ZnCd4Se5 in I-4 by r2SCAN+SOC -> calculated direct gap E$_{g}$,dir 1.040 eV
Al$_{6}$P$_{3}$AsSb$_{2}$ in P3m1 by DFT (LDA) (remark: doubtful: the gap is so narrow that the bands may be crossed or inverted) -> calculated direct gap E$_{g}$,dir 0.093 eV
SrPtAs$_{2}$O$_{8}$ in C2/m by LMBJ -> calculated direct gap E$_{g}$,dir 3.040 eV
cadmoselite (cadmium selenide) by DFT (LDA) -> calculated direct gap E$_{g}$,dir 0.432 eV [expt.: band gap 1.74 eV (300 K)]
BaSe$_{2}$ (barium diselenide) in C2/c by vdW-DF3-opt2 -> calculated direct gap E$_{g}$,dir 0.646 eV
K₂MgSiTe₄ in I4̄ by PBE0+SOC -> calculated direct gap E$_{g}$,dir 2.990 eV
BaSrHf3O8 in Cm by DD-r2SCANH -> calculated direct gap E$_{g}$,dir 7.289 eV
Zn$_{2}$SnO$_{4}$ (zinc orthostannate) in Cmmm by DFT-PBEsol -> calculated direct gap E$_{g}$,dir 0.790 eV